Simulation summary

According to DFT-PBE, MgIn$_{2}$Sn (space group Cmmm) has a mean separation ⟨d⟩ between magnesium and its 12 closest neighbors of 3.319 angstrom. At the PBE0@PBE level, a (010) slab of InGa$_{2}$Al$_{2}$As$_{5}$ (space group Cm) (film 8.2 angstroms in thickness) shows a calculated band gap of 2.5 eV.